r2SCAN+rVV10 predicts that the etch step (*Si)2(*SiH)SiBr + HBr(g) → (*Si)(*SiH)SiBr2 + *SiH (HBr breaking the Si-Si back bond) on Si(100)-(2×1):H with one H per dimer atom (computational cell spanning 1.18 nm² in the surface plane) has a ZPE correction to the reactant adsorption energy of 0.02 eV and a ZPE correction to the reaction energy (separated reactants → product) of 0.06 eV.

r2SCAN+rVV10 predicts that the etch step HBr(g) → Br (on 1 Hf) + H (on 1 O), with the surface's Hf-F and Hf-F formed, and O-Hf and Hf-F parted (HBr splitting its H-Br bond, starting over Hf and O) on fluorinated monoclinic HfO2(-111), with 18.3 F per nm² (1.31 nm² cell) (remark: the surface is metastable, as it has a lower form) has a zero-point correction to the adsorption energy before reaction of 0.04 eV and a zero-point energy correction to the reaction energy, from separated reactants to product of 0.13 eV.

r2SCAN+rVV10 predicts that the reaction O-SiMe2(NMe2)* + O3 → O-SiMe(NMe2)(OOOMe)* (oxidant's insertion; following O-H* + SiMe2(NMe2)2 → O-SiMe2(NMe2)* + HNMe2; the grafted Si is bonded to one O of the surface) on α-cristobalite SiO₂(101) surface with a single-silanol density of 4.9 nm⁻² (cell cross-section 1.63 nm² parallel to the surface) has a zero-point energy correction to the adsorption energy before reaction of 0.02 eV and a zero-point energy correction to the reaction energy from the separated reactants to the product of 0.16 eV.

r2SCAN+rVV10 gives the ligand transfer F* + AlCl(CH3)2 → Cl* + AlF(CH3)2, which hands Cl to a top Ni atom (originally bonded to 5 F) on NiF₂(110) surface (simulation cell with a 1.20 nm² cross-section parallel to the surface) a zero-point correction to the adsorption energy before reaction of 0.06 eV.

r2SCAN+rVV10 predicts that the reaction O-InMe(dmp)* + H2O → O-In(OH)(dmp)* + CH4 (co-reactant's ligand exchange; following O-H* + InMe2(dmp) → O-InMe(dmp)* + CH4; the grafted In is bonded to one O and one OH of the surface; dmp = 3-dimethylaminopropyl) on hydroxylated In₂O₃ (bixbyite) (111), 3.4 bridging OH/nm^2 (cell cross-section 1.78 nm² parallel to the surface) has a zero-point energy correction to the adsorption energy before reaction of 0.12 eV and a zero-point vibrational energy (ZPVE) correction to the reaction energy between separated reactants and separated products of -0.01 eV.

r2SCAN+rVV10 predicts that the etch step PF3(g) → F (on 2 Ga) + PF2 (on 1 Ga and 1 O), with the surface's Ga-O parted (PF3 breaking its P-F bond) on bare β-Ga2O3(010) (1.37 nm² cell) (remark: the adsorbed state is a chemically bound adduct; the path starts from an adduct; the surface is metastable, as it has a lower form) has a ZPE correction to the reactant adsorption energy of 0.06 eV.

r2SCAN+rVV10 predicts that the ligand transfer F* + Al(CH3)3 → CH3* + AlF(CH3)2, which hands CH3 to a top Al atom (originally bonded to 2 O and 2 F; already with 1 CH3 in place of as many F) on fluorinated α-Al2O3(0001), with 10.2 F per nm² (1.37 nm² cell) (remark: the starting surface has a lower form) has a zero-point correction to the adsorption energy before reaction of 0.02 eV.

r2SCAN+rVV10 predicts that the reaction SiH2Cl2 → SiH2Cl* + Cl* (dissociative adsorption) on clean a-InGaZnO₄ slab (calculated in a cell of 1.16 square nanometers) (remark: one patch of a glass that a learned potential made) has a zero-point energy correction to the adsorption energy before reaction of 0.04 eV.

r2SCAN+rVV10 predicts that the reaction TiCl4 → TiCl3* + Cl* (dissociative adsorption) on bare rutile TiO2(110) (1.15 nm² cell) (remark: sensitive to the slab's thickness) has a zero-point energy correction to the adsorption energy before reaction of 0.02 eV and a zero-point energy correction to the reaction energy from the separated reactants to the product of 0.01 eV.

r2SCAN+rVV10 gives the reaction Si2Cl6 → SiCl3* + SiCl3* (dissociative adsorption; SiCl3 = trichlorosilyl) on Mo(110), with half a layer of O in threefold hollows (2×1) (1.12 nm² cell) a zero-point energy correction to the adsorption energy before reaction of 0.01 eV.

r2SCAN+rVV10 gives the ligand transfer O* + PF5 → O-PF4* + F*, which hands F to a top Mg atom (originally bonded to 5 O) on bare MgO(100) (1.41 nm² cell) a zero-point correction to the adsorption energy before reaction of 0.05 eV.

r2SCAN+rVV10 gives the etch step *Ga + *NH2 + HF(g) → *Ga-F + NH3(g) (HF turning NH2 into NH3; once the site has reacted with 1 HF) on GaN(101̄0) with each surface Ga terminated by one F and each surface N by one H (computational cell spanning 0.99 nm² in the surface plane) a ZPE correction to the reactant adsorption energy of 0.08 eV and a zero-point contribution to ΔE_rxn from separated reactants to separated products of -0.03 eV.

r2SCAN+rVV10 gives the etch step (*N)SiF3 + HCl(g) → *NH + SiClF3(g) (HCl breaking the last Si-N back bond; once the site has reacted with 2 HF; the site also has a dative bond to *NH2) on β-Si₃N₄(101̄0) with NH₂ and NH coverages of 4.5 and 4.5 nm⁻² (computational cell spanning 1.32 nm² in the surface plane) (remark: a lower adsorbed state, with the proton already passed, may exist) a ZPE correction to the reactant adsorption energy of 0.05 eV.